Calculated properties

Y3Ni2CuAl3 (P-62m); MACE-MPA-0 (machine-learned potential) (remark: without LO-TO splitting); highest zone-center phonon frequency: 260 cm-1